DFT results

Q: What does r²SCAN give for orthorhombic BeGeN2 in Pmc21, no. 26?
A: The density is 4.96 g/cm3 and the cohesive energy is 5.08 eV per atom.

Q: What does r²SCAN+rVV10 give for Y3O4 in R-3m (no spin)?
A: The density is 5.74 g/cm3, the cohesive energy is 7.06 eV per atom and the electronic density of states at the Fermi level N(E_F) is 0.242 per eV per atom.